Computed values

- free-standing ZrO$_{2}$ slab (parent phase: polar orthorhombic Pca21, orientation: (010), cation layers: 4), polar axis along c, 2 H$_{2}$O adsorbed on each surface per 27 Å² cell: r2SCAN+rVV10 (remark: not checked against measurements; it may have no barrier to the lower form; only metastable) mean nearest-neighbor cation–anion distance in cation layer 1 from the surface (two-face average) 2.138 Å, mean nearest-neighbor cation–anion distance in cation layer 2 from the surface (two-face average) 2.151 Å
- T-phase (P42/nmc) Hf$_{0.5}$Zr$_{0.5}$O$_{2}$ (110) film with 4 layers of metal ions and vacuum on both sides, hkl relative to a 3.6 Å × 3.6 Å × 5.2 Å cell, alternating Hf and Zr cation planes, each surface covered with 2 H$_{2}$O per 26 Å² cell: r2SCAN+rVV10 (remark: not checked against measurements) mean nearest-neighbor cation–anion distance in cation layer 1 from the surface (two-face average) 2.191 Å, mean nearest-neighbor cation–anion distance in cation layer 2 from the surface (two-face average) 2.134 Å
- a free-standing (-111) film of 5 cation layers cut from monoclinic (P21/c) HfO2, 2×1 cell, bare: r2SCAN+rVV10 (remark: not checked against measurements) mean nearest-neighbor cation–anion distance in cation layer 1 from the surface (two-face average) 2.106 Å, mean nearest-neighbor cation–anion distance in cation layer 2 from the surface (two-face average) 2.125 Å, mean nearest-neighbor cation–anion distance in cation layer 3 from the surface (two-face average) 2.124 Å